Calculated properties

Calculations on YPd4Au3O12 (space group Im-3) with DFT-r2SCAN yield a perceptual lightness L* of 65, an a* (CIELAB colour) of -7, a b* (CIELAB color) of 4 and a C*_ab of 8. With DFT-r2SCAN, we obtain for Nb2PdAl (space group P4/mmm) a perceptual lightness L* of 80, an a* (CIELAB colour) of 6, a b* (CIELAB color) of -2 and a C*_ab of 7. With DFT-r2SCAN, we obtain for Sc2RuPdC (space group P4/mmm) a perceptual lightness L* of 70, an a* (CIELAB colour) of 6, a b* (CIELAB color) of 4 and a C*_ab of 7. With DFT-r2SCAN, we obtain for Y3Rh2Sn3 (space group P-62m) a perceptual lightness L* of 78, an a* (CIELAB colour) of 2, a b* (CIELAB color) of 7 and a C*_ab of 7. Calculations on Mg2Pd2Sn (space group Immm) with DFT-r2SCAN yield a perceptual lightness L* of 77, an a* (CIELAB colour) of 3, a b* (CIELAB color) of 1 and a C*_ab of 3. With DFT-r2SCAN, we obtain for Sc3ZrGa12 (space group P4/mmm) a perceptual lightness L* of 85, an a* (CIELAB colour) of -1, a b* (CIELAB color) of -2 and a C*_ab of 2. With DFT-r2SCAN, we obtain for AuSn (space group Fddd) a perceptual lightness L* of 92, an a* (CIELAB colour) of 0.00, a b* (CIELAB color) of 1 and a C*_ab of 1. With DFT-r2SCAN, we obtain for ScAl3 (space group P63/mmc) a perceptual lightness L* of 81, an a* (CIELAB colour) of 1, a b* (CIELAB color) of -1 and a C*_ab of 1. Calculations on RuRhP (space group Pnma) with DFT-r2SCAN yield a perceptual lightness L* of 75, an a* (CIELAB colour) of -1, a b* (CIELAB color) of -1 and a C*_ab of 2. With DFT-r2SCAN, we obtain for Ca2PdPt3Si4 (space group P-4m2) a perceptual lightness L* of 82, an a* (CIELAB colour) of -4, a b* (CIELAB color) of 12 and a C*_ab of 12. With DFT-r2SCAN, we obtain for Ti3Co2Sn3 (space group P-62m) a perceptual lightness L* of 77, an a* (CIELAB colour) of 0.00, a b* (CIELAB color) of 0.00 and a C*_ab of 0.00. Calculations on TbMgCo4 (space group F-43m) with DFT-r2SCAN yield a perceptual lightness L* of 83, an a* (CIELAB colour) of 1, a b* (CIELAB color) of 6 and a C*_ab of 7. Calculations on Ba2La2Sb2O (space group I4/mmm) with r2SCAN+rVV10 yield a perceptual lightness L* of 65, an a* (CIELAB colour) of -9, a b* (CIELAB color) of -1 and a C*_ab of 9. Calculations on LaRhGe2Si (space group I4mm) with DFT-r2SCAN yield a perceptual lightness L* of 78, an a* (CIELAB colour) of -1, a b* (CIELAB color) of 4 and a C*_ab of 4. With DFT-r2SCAN, we obtain for LaMg2Ge (space group P4/mmm) a perceptual lightness L* of 83, an a* (CIELAB colour) of 0.00, a b* (CIELAB color) of 6 and a C*_ab of 6. Calculations on Hf3As (space group C2/c) with DFT-r2SCAN yield a perceptual lightness L* of 76, an a* (CIELAB colour) of 1, a b* (CIELAB color) of 3 and a C*_ab of 3. Calculations on VSb2 (space group I4/mcm) with DFT-r2SCAN yield a perceptual lightness L* of 79, an a* (CIELAB colour) of -1, a b* (CIELAB color) of -2 and a C*_ab of 2. Calculations on LaYPt10 (space group Pmmm) with DFT-r2SCAN yield a perceptual lightness L* of 84, an a* (CIELAB colour) of -2, a b* (CIELAB color) of 4 and a C*_ab of 5. With DFT-r2SCAN, we obtain for In4Ga (space group P4/nbm) a perceptual lightness L* of 93, an a* (CIELAB colour) of 0.00, a b* (CIELAB color) of 0.00 and a C*_ab of 0.00. With DFT-r2SCAN, we obtain for Mn3Ni4Al (space group I4/mmm) a perceptual lightness L* of 73, an a* (CIELAB colour) of 1, a b* (CIELAB color) of 5 and a C*_ab of 5. Calculations on RhRuTe4 (space group P21/c) with DFT-r2SCAN yield a perceptual lightness L* of 76, an a* (CIELAB colour) of -1, a b* (CIELAB color) of 1 and a C*_ab of 1. With DFT-r2SCAN, we obtain for Ca5Zn4Sn (space group P4/mmm) a perceptual lightness L* of 80, an a* (CIELAB colour) of -1, a b* (CIELAB color) of 2 and a C*_ab of 3. With DFT-r2SCAN, we obtain for BaMg4 (space group I4/mmm) a perceptual lightness L* of 88, an a* (CIELAB colour) of 1, a b* (CIELAB color) of 1 and a C*_ab of 1. With DFT-r2SCAN, we obtain for Sr2Rh4AgSb3 (space group P-4m2) a perceptual lightness L* of 76, an a* (CIELAB colour) of 1, a b* (CIELAB color) of 3 and a C*_ab of 3.